Calculated properties

Formula, Space group, Case, Functional, Remark, Result, observed
KSnFI₂, P2₁/m, "ultrathin sheet, 2L", r2SCAN+D3(BJ), -, electron affinity χ 2.7 eV, -
Hf5CuPb3, P63/mcm, -, PBEsol, -, "near-Fermi-level density of states (DOS, window half-width ≈ 0.4 eV) 0.717 states/eV per atom", -
KBrF6, R-3m, "(11-20) surface, 7.7 Å film", HISS+SOC, -, electron affinity χ 3.8 eV, -
BeCu2I4, I-42m, "(101) surface, 5.3 Å film", LDA, doubtful: it includes the strain energy of another functional's geometry, γ_surf 0.2 J m⁻², -
L12 VCo₃, -, "Cd_Co defect, 1 in every 24 substituted", HSE06, -, "near-Fermi-level density of states (DOS, window half-width ≈ 0.4 eV) 0.343 states/eV per atom", -
Zr6CO2, -, "(10-10) film, about 15 Å thick (on the ordered crystal's own axes), with Se for the outermost O", HSEsol, -, workfunction 3.7 eV, -
Cd2Zn3Se2Te3, Cm, "(010) surface, 8.6 Å film", N12-SX, -, electron affinity χ 3.3 eV, -
ordered ScTa₀.₅Nb₀.₅O₄, Immm, "N_O defect (next to 2 Sc and 1 Ta), x_N = 4.17%", r2SCAN, doubtful: a reported test of magnetic order or of stability may not show what is said of it, average distance from the dopant site to its 3 nearest neighbors 2.096 Å, -
ScSb₅Se₆Te₃, Cm, "ultrathin sheet, 2L", HISS, doubtful, electron affinity χ 3.7 eV, -
Ca₂Ag, P-62m, -, HSE06, -, "near-Fermi-level density of states (DOS, window half-width ≈ 0.4 eV) 0.499 states/eV per atom", -
Nb₂VSe₄(0 1 0) surface, C2/m, film 6.9 angstroms in thickness, HSE06, not the ground state; doubtful, electron affinity χ 4.6 eV, -
CuSbS2, C2/c, "(001) surface, 10.6 Å film", HSE06, doubtful, calculated VBM–CBM gap 0.6 eV, bulk CuSbS2 (Pnma): band gap = 1.5 eV